Calculated properties

| Formula | Symmetry | Case | Functional | Remark | Result |
|---|---|---|---|---|---|
| V_Ge near the SiO₂/Si₀.₇₅Ge₀.₂₅(001) interface with Si₀.₇₅Ge₀.₂₅ coherently strained to Si | - | at a depth of 7.7 Å in the Si₀.₇₅Ge₀.₂₅ from interface 1, with 1 Ge + 3 Si as nearest neighbors | HISS | one site in one model; not converged with the cell's size; the same calculation in HSE06 missed its lab check | (0/-1) charge transition level above the VBM of Si₀.₇₅Ge₀.₂₅ 0.49 eV; (-1/-2) charge transition level above the VBM of Si₀.₇₅Ge₀.₂₅ 1.01 eV |
| gaseous SiH(NCO) | - | name: hydrido(isocyanato)silicon | ωB97M-V//ωB97X-D3(BJ) | - | cation relaxation energy (E_relaxed − E_neutral geometry) -0.36 eV; energy of the relaxed anion relative to the anion at the neutral geometry -0.17 eV |
| pair of neutral Mn and Tc atoms in vacuum | - | head-on impact, CM-frame energies, lowest electronic state obtained | scalar-relativistic MP2 | not checked against measurements; less sure, as one determinant describes the pair poorly; far from CCSD(T), as second order isn't enough | distance of closest approach at 10 eV 1.305 angstrom |
| Cl-covered Si(111) | - | reaction GeH4(g) + Cl* → GeH3* + HCl(g) (exchange with a surface group; the two bonds swap partners) at a surface Si atom, 1.15 nm² cell | HSE06-D3(BJ)//r2SCAN+rVV10 | not checked against measurements | pre-reaction adsorption energy (negative = energetically favorable) -0.18 eV; E_rxn (non-interacting reactants to non-interacting products) 0.38 eV; energy of the adsorbed products relative to the separated reactants, prior to desorption 0.19 eV; energy of desorption of the volatile reaction product 0.18 eV |
| Al(C2H5)2(acac) adsorbed on Al/Rh-terminated RhAl(110) | - | acac: acetylacetonate | RPBE//rev-vdW-DF2 | the same calculation in rev-vdW-DF2 missed its lab check | adsorption energy E_ads (negative = bound) 0.82 eV; formation energy referenced to solid Al and gas-phase CH₄, H₂O and H₂ 8.54 eV |
| a-SiC:H (42 at.% H, Si₄₀C₄₄H₆₀) | - | one Ar atom | transition-state theory on PBE0-D3(BJ) on r2SCAN+rVV10 geometries | not checked against measurements; the glass is a bond-switching model; uncertain by an order of magnitude or more; a real film may be far more permeable; in some cells the top is approximate, as no saddle converged | base-10 logarithm of the dilute-gas permeability P in mol/(m s Pa) at 25 °C, median across 5 cells -50.3; base-10 logarithm of the dilute-gas permeability P in mol/(m s Pa) at 200 °C, median across 5 cells -36.9; base-10 logarithm of the dilute-gas permeability P in mol/(m s Pa) at 400 °C, median across 5 cells -30.2 |
| 4H-SiC | P63mc | Mg on Si's site, on the quasi-cubic site of Si, net spin 1 μB at charge -1 and 0 μB at charge -2 | hybrid DFT (HSE06) | such values missed their lab check | emission bandwidth at 0 K for electron capture by a center of charge -1 0.43 eV; emission linewidth at 0 K for hole capture by the -2 charge state 0.34 eV |
| Pt(111) (clean) vs. a-SiO₂ (4.1 OH nm⁻²) | - | initial uptake of MoCl5 after the inhibitor bis(dimethylamino)dimethylsilane (100 Pa; a full layer wherever it stays), gas-phase precursor at a pressure of 10 Pa | transition-state theory on r2SCAN+rVV10 (no better than guessing on published processes) | this method missed its lab check on sticking probabilities; first steps on ideal surfaces, not a film's selectivity; one patch of a glass that a learned potential made; the slab has a lower form; this approach missed its lab check on selectivity; uptake on Pt(111) may be too high | log10 of the uptake selectivity for Pt(111) over SiO₂ (ratio of rates) at 250 °C 6.8 |
| layered hexagonal (held flat) AlN with Lu on 16.7% of the cation sites | - | clamped to the wurtzite phase's (0001) plane at 0% biaxial strain, one quasi-random Al40Lu8N48 cell | DFT-PBEsol | not checked against measurements | a 3.214 angstrom; unit-cell dimension along the c axis 4.546 angstrom |
| h-BN-like GaN with 8.33% Lu substitution on the cation sublattice, layers constrained to be planar | - | lattice-matched in plane to wurtzite (0001), biaxially strained by +2%, one SQS supercell (Ga₄₄Lu₄N₄₈) | HSE06 on r2SCAN+rVV10 geometries | not checked against measurements | valence band maximum relative to that of the wurtzite film, aligned at the anions 0.45 eV; conduction band offset (this phase's CBM minus the wurtzite film's, aligned on the anions) 0.29 eV |
| the reaction C2H2* → 2 CH* on Co(0001) | - | - | harmonic transition-state theory on RPBE//rev-vdW-DF2 | - | 200 °C forward rate constant, log10(k/s⁻¹) 0.0; 300 °C forward rate constant, log10(k/s⁻¹) 2.4; 400 °C forward rate constant, log10(k/s⁻¹) 4.0; log10 of the site-normalized backward rate constant in s⁻¹ at unit coverages, 300 °C 6.7; reactive sticking coefficient at 300 °C (log10) 0.0 |
| gaseous (CH2SiCl2)2 | - | name: 1,1,3,3-tetrachloro-1,3-disilacyclobutane | B2GP-PLYP-D3(BJ)//ωB97X-D3(BJ) | not checked against measurements | anion VDE 2.75 eV |
| clean (0001) face of Al₂O₃ in the alpha phase | - | Cl atom (bonded to Al of the surface) of reacted SiCl4 (split into Cl3Si (on Al and O) and Cl (on Al)), 0.73 nm⁻² coverage | PBEsol ΔSCF on r2SCAN+rVV10 geometries | not checked against measurements; other products may be lower | ΔBE(Cl 2p3/2) vs. Cl bonded to Si in SiCl₄(g) -3.76 eV |
| low-density a-InGaZnO₄ (ρ = 4.75 g/cm³) | - | O atom (bonded to 1 In, 1 Ga and 2 Zn; 3.31 Å from the defect) at an O vacancy holding one H (charge +1; as H on metal; the missing O was bonded to 1 In and 2 Ga; nearest metals In at 2.0 Å, Ga at 2.7 Å, Ga at 2.9 Å, Zn at 3.2 Å and Zn at 3.3 Å) | DFT (r2SCAN) | such values missed their lab check; a learned potential made the glass; includes a lasting rearrangement of the glass | ¹⁷O NMR quadrupolar coupling parameter C_Q -2.21 MHz; EFG tensor asymmetry 0.63 |
| germanium (space group Fd-3m) substitutionally doped with boron to 6.8×10²⁰ atoms/cm³ (1.56 atomic percent) | - | regularly spaced neutral dopants, constrained to the pristine r2SCAN cell, no SO coupling, CBM assigned to the L point | LAK on r2SCAN geometries | not checked against measurements | impurity scattering potential for holes (rms matrix element times cell volume) at q = 0.55 Å⁻¹ and 0.38 eV from the valence band edge 42 eV Å³ |
| organosilicate glass (SiCOH) with CH2 as a quarter of its bridges (modelled as Si32C16O48H32) | - | one Xe atom, at one cell's bottleneck, in a ring of 11 Si, 3 C and 8 O atoms, centred 1.23 Å from the nearest atom of the undisturbed glass, closest contact Xe to H 2.44 Å | rev-vdW-DF2 on r2SCAN+rVV10 geometries | not checked against measurements; the glass is a bond-switching model | permeation activation energy E_P (maximum along the most favorable pathway through the glass, measured from the free gas) 2.31 eV; energy barrier for diffusion along the easiest path through the glass (highest point minus lowest-energy site) 2.71 eV |
| m-ZrO₂ | - | manganese interstitial (Mnᵢ), atoms exchanged with reservoirs of the pure elements | hybrid DFT (HSE06) | a lower state may be missing; not converged with the cell's size; an unsure finite-size correction; a hybrid suits this metal reservoir poorly; not checked against measurements | formation energy (charge +5, Fermi level at VBM) -8.00 eV |
| a-SiO₂ with an OH site density of 4.1 sites/nm² | - | reaction [C2H3O2]* + Mo(PhEt)2 → [C2H3O2]Mo(PhEt)* + PhEt (Mo(PhEt)2 = bis(ethylbenzene)molybdenum) at a full inhibitor layer of acetic acid (bound by AcOH + OH* → C2H3O2* + H2O; 3.4 per nm²), less one molecule per cell,, surface cell area 1.45 nm² | optB88-vdW//r2SCAN+rVV10 | not checked against measurements; from a constrained structure, not a true saddle; one patch of a glass that a learned potential made; the constraint may raise the top; the products lie above the transition state; the slab has a lower form | transition-state energy referenced to the reactants at infinite separation 0.52 eV |
| the reaction dmap* + NH3* → Hdmap* + NH2* on Cu(111) | - | Hdmap: 1-dimethylamino-2-propanol, dmap: 1-dimethylamino-2-propoxide | rev-vdW-DF2 | not checked against measurements | ΔE_rxn (species adsorbed separately) 0.84 eV |
| aqueous-phase reaction of F⁻ with the zirconium silicate model cluster Si(OH)₃–OZr(OH)₃ that breaks the Si–O bond | - | 3 additional explicit H₂O, etchant at 1 mol L⁻¹, associative reaction path | ωB97M-V/C-PCM//B3LYP-D4 | this method missed its lab check; includes the metal's uptake of water; the metal may hold too few waters; forms with a further bridge, which can be much lower, were left out | G(reactant complex) − G(separated reactants) at 25 °C -73.9 kJ mol⁻¹; ΔG_TS1 relative to the sum of the isolated reactants (Si–F bond making, T = 25 °C) -0.3 kJ mol⁻¹; ΔG of the adduct intermediate with respect to the separate reactants at 25 °C -42.3 kJ mol⁻¹; Gibbs free energy of TS2 (Si–O bond cleavage) relative to the separated reactants at 25 °C -14.3 kJ mol⁻¹; ΔG_PC relative to isolated reactants (T = 25 °C) -41.3 kJ mol⁻¹ |
| amorphous In-Ga-Zn oxide (In:Ga:Zn = 1:1:4) | - | O atom (bonded to 3 Zn; 3.36 Å from the defect) at an O vacancy (charge 0; the missing O was bonded to 1 In and 3 Zn; nearest metals Zn at 1.5 Å, Zn at 1.7 Å, In at 1.9 Å, Zn at 2.5 Å and Zn at 3.6 Å) | DFT (r2SCAN) | such values missed their lab check; a learned potential made the glass | ¹⁷O NMR quadrupolar coupling parameter C_Q 3.84 MHz; EFG tensor asymmetry 0.38 |
| amorphous indium gallium zinc oxide with an atomic ratio of In:Ga:Zn = 1:3:2 | - | Zn atom (bonded to 5 O; 3.31 Å from the defect) at an O vacancy (charge +2; the missing O was bonded to 1 In and 3 Ga; nearest metals Ga at 2.2 Å, In at 2.3 Å, Ga at 2.5 Å, Ga at 2.6 Å and Ga at 3.0 Å) | DFT (r2SCAN) | such values missed their lab check; a learned potential made the glass | nuclear quadrupole coupling constant C_Q of ⁶⁷Zn -18.3 MHz; EFG tensor asymmetry 0.30 |
| a-HfO₂ with an OH site density of 6.7 sites/nm² | - | reaction O-H* + HfCp(NMe2)3 → O-Hf(C5H5)(NMe2)2* + HNMe2 (HfCp(NMe2)3 = (cyclopentadienyl)tris(dimethylamido)hafnium) at a full inhibitor layer of butanethiol (bound by BuSH + OH* → C4H9S* + H2O; 3.3 per nm²), less one molecule per cell,, surface cell area 1.19 nm² | r2SCAN+rVV10 | an unconfirmed saddle; one patch of a glass that a learned potential made | net Bader charge of the reacting O atom at the TS -1.30 e; net Bader charge of the reacting H atom at the TS 0.55 e; net Bader charge of the reacting Hf atom at the TS 2.38 e; net Bader charge of the reacting N atom at the TS -1.24 e |
| half-Heusler MgAgSb | - | r2SCAN lattice parameters and atomic positions | LAK + Boltzmann transport with a constant relaxation time | the same calculation in r2SCAN missed its lab check on Hall coefficients for a constant mean free path; without dispersion, so weakly bound layers or chains may lie too far apart; the mean Hall coefficient's sign depends on the scattering that is assumed | 295 K ordinary Hall coeff. (low field, − for electrons, + for holes) -2.62 ×10⁻¹⁰ m³/C |
| gaseous TiCp(NMe2) | - | name: (cyclopentadienyl)(dimethylamido)titanium | PBE0-D3(BJ)//ωB97X-D3(BJ) | not checked against measurements | vertical ionization energy 5.83 eV; adiabatic ionisation potential (AIP) for forming the rearranged cation 5.57 eV |
| BN | No. 216 | oxygen at the nitrogen position (ON), atoms exchanged with reservoirs of the pure elements | rev-vdW-DF2 with HSE06 band edges | not checked against measurements | formation energy with the Fermi level at midgap -0.12 eV; defect charge state q (E_F at midgap) 1 e |
| Si₃N₄ with an overlayer of SiO₂ | - | N atom (bonded to 4 Si at 1.79 to 2.03 Å; 4.6 Å from the defect's centre; 3.0 Å into the amorphous Si3N4 from the interface) at an O vacancy (charge +2; 0.4 Å into the amorphous Si3N4 from the interface) in a stack | r2SCAN ΔSCF on HSE06 geometries | atoms' shifts narrowly missed their lab check; one small model of the interface | E_B − ⟨E_B⟩ for N 1s (average taken inside the amorphous Si₃N₄ without the defect) 2.17 eV |
| elementary step Mo(CH₂CHCHCH₂)₃* + * → Mo(CH₂CHCHCH₂)₂(CH₂CHCHCH)* + H* on Mo(110) | - | - | rev-vdW-DF2 | the barrier may be far too high, as the path may not begin at the reactant's lowest pose | C-H bond length in the transition state (breaking bond) 1.57 angstrom; absolute value of the transition-state imaginary frequency, frozen slab 990 1/cm; q_Bader(ads) at the TS -2.10 e; change in forward activation energy on including zero-point energy 0.02 eV |
| hexagonal CdS | - | ruthenium interstitial (Ruᵢ) | hybrid DFT (HSE06) | a lower state may be missing; a charge may not be stable; this method missed its lab check | most positive stable charge state 3 e |
| NH₃* + Cl* → NH₂* + HCl* step on the (111) surface of Al₃Sc with mixed Al/Sc termination | - | - | optB88-vdW//rev-vdW-DF2 | not checked against measurements | ΔE_rxn (species adsorbed separately) 1.38 eV |
| gas-phase silylation reaction MoO₂Cl₂ + SiH₂Cl₂ → MoO₂(SiHCl₂)Cl + HCl | - | - | ωB97X-D3(BJ) | - | length of the reacting Mo–Cl bond in the first reactant 2.24 angstrom; Mayer bond index for the Mo-Cl bond that reacts in the first reactant 1.00; net charge on the Mo atom in reactant 1 by Hirshfeld partitioning 0.89 e; length of the hydrogen–silicon bond that reacts in the second reactant 1.47 angstrom; Mayer bond order in reactant 2 of the H–Si bond involved in the reaction 0.94 |
| zircon-type HfSiO₄ | - | oxygen-site vacancy (VO), charge state 0 | DFT (r2SCAN) | such values missed their lab check | initial-state O 1s BE shift vs. the perfect crystal (avg. of 2 atoms, 3.4 Å from defect center) -0.01 eV |